DFT results

compound	method	remark	result
I4_1/amd Sn(110) on a Pm-3m LuPd(111) substrate, coincidence cell 4	r²SCAN+rVV10	-	separation work 2.33 J m-2; shortest distance across the interface 2.71 angstrom; work function difference (film minus the substrate) 0.585 eV
Pm-3m SrMg(100) on a Fm-3m CsF(100) substrate, coincidence cell 2	r²SCAN+rVV10	this method failed a lab check: work of separation	separation work 0.556 J m-2
Bi(0001) deposited on MgF2(110)	r²SCAN+rVV10	this method failed a lab check: a work of adhesion's change between two substrates	ideal work of separation (W_sep) 0.260 J m-2; work of adhesion (capped at twice the metal surface energy) 0.265 J m-2; equilibrium wetting angle θeq 98.6 deg
P6_3mc ZnO(11-20) on a R-3 ZnSnF6(01-12) substrate	r²SCAN+rVV10	-	separation work 1.30 J m-2; shortest distance across the interface 1.99 angstrom; interfacial dipole shift -2.62 eV
R-3m Bi2Se3(0001) on a R-3c Al2O3(0001) substrate	r²SCAN+rVV10	-	separation work 0.406 J m-2; shortest distance across the interface 2.73 angstrom; interfacial dipole shift -0.466 eV
Fm-3m Al(100) on a F-43m TaRuSb(100) substrate	r²SCAN+rVV10	this method failed a lab check: work of separation	separation work 2.95 J m-2
Fm-3m Cs2GeF6(111) on a F-43m SiC(111)B substrate	r²SCAN+rVV10	-	separation work 0.603 J m-2; shortest distance across the interface 1.84 angstrom; interfacial dipole shift -3.30 eV
P2_1/m Zn3Mo2O9(10-2) on a P4_2/mnm TiO2(110) substrate, coincidence cell 2	r²SCAN+rVV10	-	separation work 0.811 J m-2; shortest distance across the interface 1.83 angstrom; interfacial dipole shift 0.298 eV
Fd-3m MgIn2S4(100) on a R-3m RbNdSe2(0001) substrate	r²SCAN+rVV10	-	separation work 0.537 J m-2; shortest distance across the interface 2.53 angstrom; interfacial dipole shift 3.44 eV
K(110) deposited on VN(001)	r²SCAN+rVV10	-	ideal work of separation (W_sep) 0.710 J m-2; work of adhesion (capped at twice the metal surface energy) 0.265 J m-2; equilibrium wetting angle θeq 0 deg; interfacial separation 2.61 angstrom
P-3m1 Ni2In3(0001) on a Fm-3m Pd(111) substrate	r²SCAN+rVV10	-	separation work 3.03 J m-2; shortest distance across the interface 2.51 angstrom; work function difference (film minus the substrate) -1.15 eV
In(101) deposited on W2C(111)	r²SCAN+rVV10	-	ideal work of separation (W_sep) 2.36 J m-2; work of adhesion (capped at twice the metal surface energy) 1.03 J m-2; equilibrium wetting angle θeq 0 deg; interfacial separation 1.64 angstrom
Fm-3m VN(100) on P42/mnm RuO2(110)	r²SCAN+rVV10	-	separation work 1.86 J m-2; shortest distance across the interface 1.72 angstrom; work function difference (film minus the substrate) -1.70 eV
F-43m ZnSe(110) on an I-42m Cu2ZnGeSe4(101) substrate, coincidence cell 3	r²SCAN+rVV10	-	separation work 0.477 J m-2; shortest distance across the interface 2.41 angstrom; interfacial dipole shift -0.501 eV
C2/c CaAl4O7(100) on a F-43m GaAs(100) substrate	r²SCAN+rVV10	-	separation work 0.715 J m-2; shortest distance across the interface 1.85 angstrom; interfacial dipole shift -1.21 eV
Im-3m Li(111) on a P-31c Ti3O(0001) substrate	r²SCAN+rVV10	-	separation work 2.25 J m-2; shortest distance across the interface 1.96 angstrom; work function difference (film minus the substrate) -1.77 eV
Fm-3m Al(100) on an Ia-3 Gd2O3(110) substrate, coincidence cell 2	r²SCAN+rVV10	this method failed a lab check: work of separation	separation work 1.27 J m-2
Fm-3m BaTe(100) on a P2_13 RuGe(100) substrate	r²SCAN+rVV10	-	separation work 1.41 J m-2; shortest distance across the interface 2.71 angstrom; interfacial dipole shift -0.893 eV
Pna2_1 ZnCl2(010) on a Pnma YCuS2(100) substrate	r²SCAN+rVV10	-	separation work 0.801 J m-2; shortest distance across the interface 2.25 angstrom; interfacial dipole shift 1.02 eV
Fm-3m ScAs(100) on a P4/nmm WO3(001) substrate	r²SCAN+rVV10	this method failed a lab check: work of separation	separation work 0.940 J m-2
C2/m Nb2Se(001) on a C2/m AlWO4(20-1) substrate	r²SCAN+rVV10	this method failed a lab check: work of separation	separation work 0.848 J m-2
F-43m BN(110) on an I4_1/amd TiO2(112) substrate, coincidence cell 2	r²SCAN+rVV10	-	separation work 0.683 J m-2; shortest distance across the interface 1.46 angstrom; interfacial dipole shift 0.766 eV
P63/mmc Zr(0001) on R-3m NaRhO2(0001)	r²SCAN+rVV10	this method failed a lab check: work of separation	separation work 0.866 J m-2
I4_1/amd Sn(110) on a P4_2/mnm RuO2(110) substrate, coincidence cell 3	r²SCAN+rVV10	-	separation work 1.81 J m-2; shortest distance across the interface 2.01 angstrom; work function difference (film minus the substrate) -0.925 eV